Computed values

We ran HSE06 on r²SCAN geometries on an O atom (bonded to 2 In and 1 Ga; 3.17 Å from the defect) at an O vacancy (charge 0; the missing O was bonded to 1 In, 1 Ga and 1 Zn; nearest metals Zn at 1.7 Å, In at 1.7 Å, Ga at 2.8 Å, In at 3.1 Å and Ga at 3.3 Å) in amorphous InGaZnO4 of low density (5.24 g/cm³) (remark: such values missed their lab check; a learned potential made the glass) and found that its ¹⁷O quadrupolar coupling constant C_Q is 4.81 MHz.